First-principles data

1. NbTa4Ge3 (space group I4/mcm, tetragonal): r2SCAN meta-GGA states at Fermi level with spin-orbit coupling 0.37 per eV per atom
2. C9H14O4S (space group P-1, triclinic): r²SCAN+rVV10 volume 8.5 Å³/atom
3. Mg3MnAu4 (space group P4/mmm): r2SCAN meta-GGA resistivity times mean free path along worst axis 11.3 ×10⁻¹⁶ Ω m², spin polarisation of current 13 %
4. SrLiAs (space group Pnma, orthorhombic): r2SCAN meta-GGA electron density of states mass 0.66 m_e, effective density of conduction states at 300 K 1.3e+19 per cm³, distance to the next conduction band 0.39 eV, hole mass 0.51 m_e, hole density of states mass 0.58 m_e, effective density of valence states at 300 K 1.1e+19 per cm³
5. AuLi2Ge (space group F-43m, cubic): r2SCAN meta-GGA (remark: metallic, and in good metals electrons carry most of the heat) electronic thermal conductivity by Wiedemann Franz at 300 K 56 W/(m K), bulk over shear modulus 2.07, longitudinal sound speed 3.84 km/s, transverse sound speed 2.08 km/s, mean sound speed 2.33 km/s, Debye temperature 282 K, minimum lattice thermal conductivity 0.74 W/(m K)
6. CdTbRbBr6 (space group P-31c, trigonal): r²SCAN+rVV10 electron density of states mass 1.1 m_e, effective density of conduction states at 300 K 2.8e+19 per cm³, distance to the next conduction band 0.00 eV, hole mass 6.7 m_e, hole density of states mass 9.0 m_e, effective density of valence states at 300 K 6.8e+20 per cm³
7. C16H16N4O3 (space group P-1): HSE06 hybrid DFT computed least direct gap 2.66 eV, computed band gap with spin-orbit coupling 2.66 eV
8. AgRh4La6 (space group Cmcm, orthorhombic): r2SCAN meta-GGA electrons per atom (filled shells, Ag 4d) 9.8, band centre from the Fermi level (filled shells, Ag 4d) -5.14 eV